First-principles data

HSE06 hybrid DFT run on amorphous indium gallium zinc oxide (In:Ga:Zn = 2:1:1 in atomic ratio) with interstitial fluorine, mean over 3 sites with 1 In + 1 Ga + 1 Zn around the defect's anion, Fermi level at the conduction band minimum, against ½F2 (remark: a learned potential made the glass; not checked against measurements) finished: formation energy (charge -1) = -2.97 eV
RPBE on r²SCAN geometries run on unterminated amorphous Al₂O₃, one impact of a neutral 35 eV Ar atom, θin = 0°, aimed 0.1 Å from the topmost atom, here O, along a line 0.10 Å from O in the top level and 1.49 Å from Al 0.5 Å below the top level, surface at 0 K, at peak projectile force (remark: not checked against measurements; one trajectory, not a mean; a learned potential made the glass) finished: potential energy (relative to the slab at rest and the projectile far away) = 12.80 eV
optB88-vdW//rev-vdW-DF2 run on Rh(100) with adsorbed CCCHCO (remark: the same calculation in rev-vdW-DF2 missed its lab check) finished: formation energy (against CH4(g), H2O(g) and H2(g)) = 4.87 eV
r²SCAN ΔSCF run on Mo(110)/monoclinic HfO₂(010)/Mo(110) stack, Hf atom (bonded to 6 O at 2.10 to 2.29 Å and 1 N at 2.20 Å; bonded to the added N; 2.9 Å into the monoclinic HfO2(010) from the electrode's outer plane) at N on O's site (1.4 Å outside the electrode's outer plane) in a stack (remark: atoms' shifts narrowly missed their lab check; one small model of the interface; without the defect, a final state screened by an electron from the metal, up to 1 eV under the poorly screened one; a final state screened by an electron from the metal, up to 1 eV under the poorly screened one; the frozen core made Hf's shifts 21% too large in test molecules) finished: core-level Hf 4f binding-energy shift (relative to the same atom without the defect) = -0.27 eV
binary-encounter-Bethe (BEB) theory on G0W0 levels//ωB97X-D3(BJ) run on gaseous Ir(hfac)(CO), name: carbonyl(hexafluoroacetylacetonato)iridium (remark: not checked against measurements) finished: total electron-impact ionization cross section at 10 eV = 0.497 Å², total electron-impact ionization cross section at 12 eV = 1.57 Å², total electron-impact ionization cross section at 15 eV = 3.32 Å², total electron-impact ionization cross section at 20 eV = 7.48 Å², total electron-impact ionization cross section at 30 eV = 15.6 Å², total electron-impact ionization cross section at 50 eV = 23.8 Å²
optB88-vdW//rev-vdW-DF2 run on *CH₃NCH → *CH₃NC + *H over Ni(111) (remark: the same calculation in rev-vdW-DF2 missed its lab check) finished: activation barrier from the adsorbed reactant = 0.78 eV
DFT (PBEsol) run on polar o-HfO₂ with 12.5% of the cations replaced by Ti, ε = -2% (biaxial), (001) film, Hf₂₈Ti₄O₆₄ SQS supercell, uniform P reversal, oxygen moving across the cation planes via a Pbcm structure (remark: the same calculation in r2SCAN+rVV10 missed its lab check; real films switch at far lower fields) finished: intrinsic coercive field from the path's steepest slope (forward) = 16.1 MV/cm, intrinsic coercive field from the path's steepest slope (backward) = 15.5 MV/cm
r2SCAN meta-GGA run on In-Zn-O in the amorphous phase (In:Zn at. ratio 1:3), O atom (bonded to 4 Zn; 3.28 Å from the defect) at an O vacancy holding two H (charge +2; as one H on metal and a hydroxyl; the missing O was bonded to 1 In and 3 Zn; nearest metals In at 1.9 Å, Zn at 2.2 Å, Zn at 2.2 Å, Zn at 2.3 Å and In at 3.3 Å) (remark: not checked against measurements; a learned potential made the glass; without the cell's charged background, about 0.2 eV higher per unit of positive charge; with the core hole its sign may differ) finished: initial-state O 1s binding-energy shift (relative to its element's mean in the defect-free film) = 0.21 eV, initial-state O 1s binding-energy shift (relative to the same atom without the defect) = 0.03 eV